First-principles data

| crystal | case | method | remark | final-state energy on the reaction path, measured from the unreacted neutral site and isolated H₂O [eV] |
|---|---|---|---|---|
| regular Si-O bond near the SiO₂/4H-SiC(11-20) interface | 0.2 Å into the 4H-SiC from interface 1, total charge 0, reaction: Si-O + H2O → Si-OH + H-O | r2SCAN+rVV10 | one path at one site in one model; may include a change elsewhere in the stack; the products have a lower arrangement; not checked against measurements | 1.45 |